## PbSiGe2 (space group Pmm2), under uniaxial strain of +4.5% in the [100] direction
LAK results
calculated energy band gap: 0.0 eV

## magnesium bismuthide (Mg3Bi2) (space group P-3m1), fixed Mg3Sb2 cell
HSE06 results
calculated lowest direct band-gap energy E_dir: 0.593 eV

## L12 Ni3Pd (space group Pm-3m)
PBEsol results
bulk modulus B: 219 GPa

## monoclinic molybdenum ditelluride, (001) biaxial strain, ε = -2.4%
r2SCAN+rVV10 results
density of states N(E) averaged over approximately EF ± 0.4 eV: 0.296 states/eV per atom

## Ag2CuSn (space group P3m1), at 5 GPa
WC results
remark: doubtful
Fermi velocity averaged over the Fermi surface: 9.327 10⁵ m/s

## praseodymium oxychloride (PrOCl) (space group P4/nmm), (001) biaxial strain, ε = +3%
LDA results
net magnetic moment μ: 0.7 Bohr magnetons per atom

## MoSSe, freestanding sheet
PET-OMAD-S (machine-learned potential) results
average in-plane Young's modulus Y2D: 111.9 N/m

## sodium ferrite (NaFeO2) (space group C2/m), (100) biaxial strain, ε = +0.5%
PBE results
largest local magnetic moment (spin contribution): 3.812 Bohr magnetons
strain-induced change in total energy: 0.267 meV/atom
mean in-plane stress (negative in compression): 1.005 GPa
expt.: unstrained NaFeO2 (β, Pna21): ordered moment 4.2 μB (for Fe, 290 K)